First-principles data

CuGe4Sr2Zn3 in P-4m2, #115; DFT-r2SCAN; states at the Fermi level per eV per atom of its element (Sr 4d) 0.25; states at the Fermi level per eV per atom of its element (Cu 3d) 0.16; states at the Fermi level per eV per atom of its element (Zn 3d) 0.015; states at the Fermi level per eV per atom of its element (Ge 4s) 0.025; states at the Fermi level per eV per atom of its element (Ge 4p) 0.40
Mg3Pt2Sr in C2/m, #12; DFT-r2SCAN; mean Bader basin volume (Sr) 19.9 Å³; mean Bader basin volume (Mg) 7.3 Å³; mean Bader basin volume (Pt) 43.9 Å³
AgCl5Rb2Sr in Cmc21, #36; r²SCAN+rVV10; electron mass (along a) 0.40 m_e; electron mass (along c) 0.47 m_e; electron mass (along b) 0.57 m_e
CuIrLaSi2 in I-4m2, #119; DFT-r2SCAN; states at the Fermi level per eV per atom of its element (La 5d) 0.62; states at the Fermi level per eV per atom of its element (La 4f) 0.085; states at the Fermi level per eV per atom of its element (Ir 5d) 0.59; states at the Fermi level per eV per atom of its element (Cu 3d) 0.16; states at the Fermi level per eV per atom of its element (Si 3p) 0.31
Cu2Mn3O24P6V in P1, #1; DFT-HSE06; theoretical band gap 2.36 eV
InZr5 in Cmmm, #65; DFT-r2SCAN; energy of formation -0.17 eV/atom
Ag2AuCl8Na in P2/m, #10; DFT-HSE06; theoretical band gap 1.62 eV
Hf4Pd in I4/mmm, #139; DFT-r2SCAN; wavelength (dip in reflectance) 430 nm; reflectance (dip in reflectance) 41 %
Cu6GaGe in Pmm2, #25; DFT-r2SCAN; interband ε2 (3 eV) 13; interband ε2 (5 eV) 7.8
Sc2CoAl4Si2 in I4/mmm; DFT-r2SCAN; energy of formation -0.58 eV/atom
Ga2Ni4Sc in Fmmm, #69; DFT-r2SCAN; field gradient Vzz (Sc) 2.53 ×10²¹ V/m²; field gradient's asymmetry (Sc) 0.56; quadrupole coupling size (Sc) 13.5 MHz; highest NQR line (Sc) 2.79 MHz; field gradient Vzz (Ga) -6.58 ×10²¹ V/m²; field gradient's asymmetry (Ga) 0.64
RbLaCdSe3 in Cmcm; r²SCAN+rVV10; energy above hull 11 meV/atom; cohesive energy 4.04 eV/atom; density 5.02 g/cm³
C16H12Cl3FeN2O2 in P-1, #2; r²SCAN+rVV10; net moment 0.00 μB/atom
FrCoCl3 in P63/mmc; r²SCAN+U+rVV10; nearest neighbours (Co–Cl) 2.46 Å; nearest neighbours (Fr–Cl) 3.64 Å
BaCu2S2 in P-3m1, #164; r²SCAN shifted to the HSE06 gap; refractive index at 589 nm (across c) 3.03; refractive index at 589 nm (along c) 3.43
C6H6AgNO4 in P21/c, #14; r²SCAN+rVV10; energy of formation -0.38 eV/atom
Cl6LiRbTh in P-31c, #163; DFT-HSE06; theoretical least direct gap 6.73 eV; theoretical band gap with spin-orbit coupling 6.63 eV; theoretical least direct gap with spin-orbit coupling 6.65 eV
AgGe2LaMn in I-4m2, #119; DFT-r2SCAN; bulk modulus 85 GPa
CrHfTaO6 in P42nm; r²SCAN+U shifted to the HSE06 gap; refractive index at long wavelengths 2.13; electronic permittivity 4.53; refractive index at 589 nm 2.18; birefringence at long wavelengths 0.113; birefringence at 589 nm 0.119; Abbe number 32
AsBrGeHg in P3m1, #156; r²SCAN+rVV10; band centre from the valence band top (filled shells, As 4s) -10.02 eV; electrons per atom (filled shells, As 4p) 3.3; band centre from the valence band top (filled shells, As 4p) -2.50 eV; electrons per atom (filled shells, Br 4p) 5.6; band centre from the valence band top (filled shells, Br 4p) -2.67 eV
BNi3 in P21/m, #11; DFT-r2SCAN; elastic constant (C11) 299 GPa; elastic constant (C12) 184 GPa; elastic constant (C13) 191 GPa; elastic constant (C22) 297 GPa; elastic constant (C23) 226 GPa; elastic constant (C33) 293 GPa
Ba3Pd2Al9 in Immm; DFT-r2SCAN; energy of formation -0.42 eV/atom
NiO16Pt12 in P-1, #2; r²SCAN+U; electrons per atom (filled shells, Ni 3d) 8.2; band centre from the Fermi level (filled shells, Ni 3d) -4.29 eV; electrons per atom (filled shells, Pt 5d) 8.1; band centre from the Fermi level (filled shells, Pt 5d) -3.41 eV; electrons per atom (filled shells, O 2p) 4.9; band centre from the Fermi level (filled shells, O 2p) -5.09 eV
NaLaSe2 in R-3m; DFT-HSE06; theoretical least direct gap 3.41 eV; theoretical band gap with spin-orbit coupling 2.74 eV